Simulation summary

We ran harmonic transition-state theory on r²SCAN+rVV10//rev-vdW-DF2 on SiH₃SiH₂SiH₂* dissociation into SiH₂SiH₂* + SiH₃* on ScSi(010) with a mixed Sc/Si termination (c < a < b) (remark: the same calculation in rev-vdW-DF2 missed its lab check on barriers) and found that its log10 of the reverse rate constant in s⁻¹ at 300 °C, per site at unit coverages is 3.4. We ran harmonic transition-state theory on RPBE//rev-vdW-DF2 on decomposition of adsorbed Mo(CH₂CHCH₂)(CO)₂ to adsorbed Mo(CH₂CHCH₂)(CO) and adsorbed CO on the Mo(111) surface (remark: a lower minimum than the products' lies just after the saddle) and found that its log10 of the reverse rate constant in s⁻¹ at 300 °C, per site at unit coverages is 11.1.